Calculated properties

PBE+D3 predicts that a nanosheet of stannous oxide (-1.6% in-plane biaxial strain) has an ionization energy of 5.33 eV.

HSE06@PBE gives a nanosheet of Zr₂S₃Se (at the lattice parameters of Sn₂S₃Se) an ionization energy of 6.57 eV.

GGA-PBEsol gives a sheet of HfO2 an ionization energy of 7.96 eV.

GGA-PBEsol predicts that a sheet of Mo2Te3S (+1.2% biaxial strain in its plane) (remark: doubtful) has an ionization energy of 4.78 eV.

GGA-PBE predicts that a sheet of Pb2SSe (remark: doubtful) has an ionization energy of 4.42 eV.

r²SCAN predicts that a nanosheet of magnesium iodide has an ionization energy of 6.70 eV.

HSE gives a nanosheet of Si₂AsP (+1% in-plane biaxial strain) (remark: doubtful) an ionization energy of 6.20 eV.

GGA-PBE gives a nanosheet of tungsten diselenide (at the lattice parameters of WS₂) an ionization energy of 4.87 eV.

HSE gives a nanosheet of HfSeTe an ionization energy of 5.01 eV.

HSE06@PBE gives a sheet of SnBiInTe4 (+1.5% biaxial strain in its plane) (remark: doubtful) an ionization energy of 5.16 eV.

GGA-PBEsol gives a nanosheet of Mg₂PBr (remark: doubtful) an ionization energy of 4.40 eV.

GGA-PBE gives a nanosheet of SbVC₂ (-1.2% in-plane biaxial strain) (remark: doubtful) an ionization energy of 5.93 eV.

PBEsol+D3 gives a sheet of BiInSe3 (+0.75% biaxial strain in its plane) (remark: doubtful) an ionization energy of 5.74 eV.

GGA-PBE gives a nanosheet of WMoS₄ (at the lattice parameters of WMoSe₄) an ionization energy of 5.60 eV.

GGA-PBE predicts that a sheet of WMoO6 (+1% biaxial strain in its plane) (remark: doubtful) has an ionization energy of 8.61 eV.

GGA-PBE predicts that a nanosheet of tungsten disulphide (+2% in-plane biaxial strain) has an ionization energy of 5.58 eV.